* cesium lithium iron chloride Cs2LiFeCl6, (110) slab, ≈14 Å thick, Cl → Br substitution at the outermost Cl sites: HISS magnetic moment 0.50 μB/atom
* Cd4S2TeSe (I-4, #82): PET-OMat-S+D3(BJ) (machine-learned potential) atomic volume 28.2 Å^3/atom
* thallium lead bromide TlPbBr3 (Cmcm, #63): GGA-PBEsol CBM effective mass 0.40 m_e
* Hf5SSe9 (Cm): rev-vdW-DF2 enthalpy of formation -1.39 eV per atom
* lithium thiogallate (LiGaS2) (I-42d, #122): r²SCAN bulk modulus K 49 GPa
* Si8C7Ge (Amm2, #38): SCAN theoretical energy separation between the highest filled and lowest empty states 0.146 eV
* Mo2CoAl9 intermetallic (P1, #1), V_{Al}^{0} (site 1 of 5), supercell size: 36 atoms: GGA-PBEsol D(E) averaged from about 0.4 eV below to about 0.4 eV above EF 0.522 states/eV per atom
* Hf3ZrS7Se (P3m1), neutral S vacancy (site 4 of 7), 36-atom cell: LDA theoretical widest gap in the density of states around EF 0.310 eV, theoretical energy separation between the highest filled and lowest empty states 0.000 eV